Relaxed structures from a DFT study of interstitial F in amorphous Ga-Zn oxide (Ga:Zn = 1:1)

They can include metastable forms and reference structures, such as a clean host or a free molecule. Learned potentials proposed many of the starting structures, and made any amorphous part.

A periodic cell (FGa36O90Zn36, charge -1), relaxed in r2SCAN:
163
Lattice="12.5286 0 0 0 12.5286 0 0 0 12.5286" pbc="T T T"
Ga 11.912 6.201 0.004
O 8.86 10.031 0.031
Zn 9.109 4.45 0.095
O 2.388 2.442 0.232
O 1.574 8.719 0.339
Ga 2.85 7.327 0.437
O 4.386 0.528 0.515
O 7.4 1.055 0.492
Ga 11.817 3.017 0.576
O 3.37 5.373 0.562
O 9.989 2.87 0.765
O 4.348 8.467 0.765
O 12.104 10.462 1.038
O 5.641 3.837 1.063
O 0.001 4.756 1.057
O 11.424 7.595 1.125
Ga 6.916 6.468 1.423
O 7.973 7.922 1.644
Ga 0.286 8.805 1.627
Ga 7.898 9.771 1.588
Zn 9.076 1.407 1.667
Zn 6.284 2.224 1.768
O 8.429 5.365 1.751
Zn 12.05 12.3 1.823
O 12.421 1.916 1.909
Zn 9.734 7.161 2.024
Ga 4.317 4.683 2.116
O 6.152 10.254 2.141
O 10.076 12.399 2.067
Zn 1.838 2.24 2.197
O 1.957 6.929 2.196
Ga 4.394 9.638 2.163
Ga 1.23 5.263 2.424
O 3.249 11.004 2.434
Zn 4.178 0.155 2.48
O 5.474 6.26 2.545
O 2.582 4.062 2.719
O 6.004 0.698 2.96
O 7.952 2.545 2.99
O 8.66 10.183 3.207
Ga 8.573 4.28 3.325
O 3.076 1.407 3.408
O 0.709 9.073 3.42
Zn 11.261 2.634 3.466
O 0.511 12.178 3.482
O 5.125 3.744 3.642
O 10.346 4.269 3.645
Zn 1.818 10.842 3.746
Zn 6.573 11.249 3.727
O 10.339 7.487 3.821
O 4.045 8.677 3.768
Ga 9.678 11.753 3.77
Ga 5.447 7.479 3.941
Zn 2.144 7.798 3.965
O 0.481 5.342 4.127
Ga 7.044 1.478 4.364
Zn 8.8 8.592 4.438
O 10.594 0.959 4.511
Ga 3.938 2.554 4.515
Zn 11.606 8.932 4.498
O 0.362 2.455 4.588
O 7.656 5.213 4.639
Zn 11.14 5.849 4.629
O 6.879 8.312 4.601
O 8.008 12.361 4.604
Ga 12.446 0.68 4.833
O 10.666 10.582 4.846
Ga 5.882 4.81 4.947
O 4.745 6.268 5.144
Ga 1.185 3.973 5.183
O 5.335 1.666 5.435
O 5.558 11.189 5.392
Zn 4.211 9.817 5.537
O 2.939 3.645 5.567
O 2.43 10.532 5.559
O 7.835 2.372 5.849
O 2.263 7.553 5.894
Zn 9.57 1.58 6.124
O 11.954 7.922 6.162
Zn 4.635 0.036 6.358
O 10.484 5.443 6.447
Zn 8.577 5.842 6.364
O 8.984 7.87 6.38
Zn 7.487 11.695 6.453
O 0.024 12.465 6.528
O 5.648 4.06 6.568
Ga 3.834 6.952 6.63
Zn 6.895 8.213 6.555
Zn 10.841 11.203 6.627
O 2.872 0.395 6.931
O 4.845 8.486 6.893
Ga 6.355 2.378 7.007
O 0.822 4.343 6.959
Ga 1.635 11.448 6.973
Ga 1.014 8.263 7.09
O 9.335 12.382 7.131
O 10.886 2.529 7.165
Ga 11.533 4.229 7.332
Ga 10.546 7.969 7.349
O 6.938 6.362 7.399
O 7.197 9.982 7.426
Zn 2.821 4.066 7.485
O 0.536 10.015 7.525
O 6.391 0.545 7.584
Zn 11.974 1.21 7.963
O 3.856 5.699 7.967
O 10.358 9.827 7.997
Ga 5.689 5.086 8.14
O 3.757 2.598 8.344
Ga 2.514 1.201 8.608
Zn 5.224 9.356 8.579
Ga 8.609 9.881 8.582
O 1.202 7.445 8.68
O 6.354 3.217 8.78
F 3.105 9.493 8.845
O 1.717 11.922 8.933
Zn 9.479 0.287 9.029
O 0.881 2.012 9.033
O 10.872 7.336 9.046
O 4.929 11.254 8.98
O 8.896 5.282 9.085
Zn 12.09 10.66 9.094
O 11.684 4.486 9.184
Zn 7.705 6.819 9.238
Ga 6.453 12.226 9.238
O 11.397 12.472 9.413
Zn 8.214 3.572 9.459
O 8.088 11.405 9.636
Ga 3.215 11.178 9.68
Ga 4.883 2.307 9.816
Ga 10.492 5.738 9.842
O 6.032 5.785 9.845
O 8.304 8.535 9.792
O 9.045 1.907 9.854
Zn 2.063 6.319 9.931
Ga 0.462 3.533 10.037
Zn 12.45 8.079 10.035
O 3.453 0.966 10.295
O 2.018 4.392 10.409
O 5.615 8.724 10.392
O 6.153 1.005 10.552
Zn 0.005 0.731 10.763
O 12.084 9.821 10.847
Ga 5.165 7.032 10.893
O 4.622 3.622 11.075
O 3.371 7.097 11.13
Zn 7.546 9.757 11.107
O 0.436 6.598 11.168
Zn 8.097 1.777 11.424
O 12.188 2.59 11.386
O 3.08 10.857 11.448
O 7.702 3.758 11.484
O 10.354 5.618 11.698
Zn 4.594 9.74 11.792
Ga 2.983 3.967 11.935
Ga 6.066 4.444 11.857
O 6.183 10.879 11.895
Zn 1.184 10.482 12.028
Ga 2.807 0.723 12.051
O 1.091 12.506 12.143
Ga 5.972 0.082 12.267
O 6.222 6.262 12.28
Zn 10.718 9.99 12.292

A periodic cell (FGa36O90Zn36, charge -1), relaxed in HSE06:
163
Lattice="12.5286 0 0 0 12.5286 0 0 0 12.5286" pbc="T T T"
Ga 11.908 6.199 0.013
O 8.865 10.034 0.043
Zn 9.109 4.444 0.093
O 2.399 2.448 0.222
O 1.572 8.709 0.35
O 4.378 0.513 0.504
O 7.387 1.047 0.485
Ga 2.858 7.332 0.451
Ga 11.816 3.022 0.581
O 3.371 5.373 0.565
O 9.992 2.866 0.764
O 4.344 8.476 0.773
O 12.108 10.463 1.036
O 5.625 3.823 1.064
O 0.003 4.76 1.062
O 11.428 7.591 1.131
Ga 6.918 6.468 1.415
O 7.977 7.918 1.629
Ga 0.283 8.808 1.625
Ga 7.902 9.765 1.596
Zn 9.066 1.4 1.65
O 8.419 5.359 1.748
Zn 6.291 2.218 1.77
Zn 12.036 12.291 1.848
O 12.424 1.928 1.91
Zn 9.736 7.166 2.029
Ga 4.318 4.687 2.113
O 6.159 10.248 2.143
O 10.07 12.402 2.083
Zn 1.844 2.251 2.183
O 1.97 6.921 2.205
Ga 4.404 9.637 2.17
Ga 1.234 5.264 2.427
Zn 4.171 0.16 2.47
O 5.481 6.262 2.538
O 3.266 10.998 2.452
O 2.587 4.067 2.709
O 5.999 0.698 2.968
O 7.947 2.542 2.991
O 8.66 10.18 3.209
Ga 8.567 4.275 3.317
O 3.081 1.42 3.396
O 0.708 9.07 3.414
Zn 11.268 2.633 3.477
O 0.509 12.178 3.494
O 5.123 3.755 3.641
O 10.336 4.261 3.628
Zn 1.821 10.846 3.749
Zn 6.565 11.262 3.724
O 10.341 7.483 3.823
O 4.06 8.671 3.767
Ga 9.67 11.749 3.777
Ga 5.452 7.47 3.938
Zn 2.15 7.807 3.966
O 0.479 5.321 4.123
Ga 7.044 1.476 4.365
Zn 8.805 8.592 4.444
O 10.594 0.955 4.517
Ga 3.941 2.562 4.502
Zn 11.612 8.926 4.505
O 0.357 2.446 4.604
O 7.656 5.197 4.637
Zn 11.134 5.831 4.619
O 6.889 8.285 4.596
O 8.006 12.361 4.602
Ga 12.438 0.676 4.84
O 10.66 10.578 4.845
Ga 5.885 4.808 4.948
O 4.753 6.267 5.141
Ga 1.18 3.961 5.185
O 5.334 1.678 5.428
O 5.552 11.195 5.389
Zn 4.213 9.817 5.534
O 2.935 3.64 5.552
O 2.437 10.545 5.562
O 7.831 2.359 5.852
O 2.268 7.564 5.901
Zn 9.573 1.579 6.133
O 11.957 7.936 6.18
Zn 4.633 0.051 6.349
O 10.487 5.42 6.436
Zn 8.585 5.846 6.355
O 8.995 7.871 6.386
Zn 6.899 8.209 6.549
Zn 7.478 11.702 6.455
O 0.023 12.461 6.529
O 5.659 4.063 6.568
Ga 3.841 6.958 6.62
Zn 10.828 11.205 6.624
O 2.871 0.392 6.942
O 4.852 8.484 6.888
Ga 6.354 2.38 7.003
O 0.822 4.328 6.957
Ga 1.635 11.45 6.973
Ga 1.019 8.267 7.101
O 9.327 12.382 7.136
O 10.89 2.526 7.176
Ga 11.536 4.224 7.334
O 6.95 6.361 7.402
Ga 10.548 7.987 7.358
O 7.202 9.981 7.418
Zn 2.838 4.068 7.467
O 0.546 10.018 7.532
O 6.376 0.551 7.586
O 3.87 5.7 7.944
Zn 11.989 1.211 7.963
O 10.353 9.834 8.002
Ga 5.696 5.096 8.133
O 3.748 2.6 8.35
Ga 2.516 1.199 8.613
Zn 5.225 9.356 8.579
Ga 8.604 9.885 8.578
O 1.198 7.451 8.688
O 6.348 3.217 8.774
F 3.11 9.494 8.822
O 1.723 11.923 8.932
Zn 9.479 0.285 9.036
O 0.887 2.011 9.049
O 10.861 7.332 9.044
O 4.928 11.252 8.986
O 8.902 5.281 9.107
Zn 12.102 10.679 9.098
O 11.69 4.488 9.184
Zn 7.71 6.816 9.245
Ga 6.443 12.229 9.235
O 11.397 12.482 9.416
Zn 8.204 3.575 9.463
O 8.076 11.408 9.627
Ga 3.213 11.169 9.671
Ga 4.88 2.317 9.81
Ga 10.5 5.735 9.847
O 6.029 5.79 9.838
O 8.295 8.547 9.785
O 9.025 1.903 9.85
Ga 0.463 3.537 10.04
Zn 2.044 6.337 9.962
Zn 12.433 8.077 10.033
O 3.458 0.969 10.29
O 2.007 4.402 10.423
O 5.609 8.708 10.387
O 6.143 1.004 10.548
Zn 0.012 0.749 10.761
O 12.085 9.825 10.842
Ga 5.162 7.022 10.891
O 4.621 3.626 11.073
O 3.375 7.093 11.147
Zn 7.562 9.774 11.11
O 0.41 6.601 11.169
Zn 8.064 1.781 11.411
O 12.193 2.603 11.393
O 3.08 10.83 11.427
O 7.69 3.757 11.493
O 10.358 5.613 11.702
Zn 4.6 9.729 11.783
Ga 2.986 3.976 11.933
Ga 6.057 4.436 11.87
O 6.182 10.879 11.89
Ga 2.808 0.736 12.038
Zn 1.192 10.476 12.024
O 1.11 12.506 12.121
Ga 5.961 0.076 12.258
O 6.215 6.252 12.28
Zn 10.724 9.998 12.288
